{"compound": "amorphous Al₂O₃ (7.2 F nm⁻²)", "system": "reaction AlBr3* → Al vacancy + AlBr3(g) at a top Al atom (originally bonded to 2 O and 2 F), 1.11 nm² cell", "method": "RPBE//r2SCAN+rVV10", "remark": "not checked against measurements; a state may be metastable; one patch of a glass that a learned potential made; the surface is metastable, as it has a lower form", "etch product desorption energy [eV]": 0.42}
{"compound": "amorphous form of AlF₃", "system": "reaction AlCl3* → Al vacancy + AlCl3(g) at a top Al atom (originally bonded to 5 F), 1.39 nm² cell", "method": "RPBE//r2SCAN+rVV10", "remark": "not checked against measurements; a state may be metastable; one site of one small amorphous model", "etch product desorption energy [eV]": 1.24}
{"compound": "chlorinated m-HfO₂(-111) with 9.2 Cl/nm²", "system": "reaction Hf(HCOO)4* → Hf vacancy + Hf(HCOO)4(g) at a top Hf atom (originally bonded to 4 O and 3 Cl), 1.31 nm² cell", "method": "HSE06-D3(BJ)//r2SCAN+rVV10", "remark": "not checked against measurements; includes the strain of a crowded layer; may include a rearrangement of the surface", "etch product desorption energy [eV]": 4.19}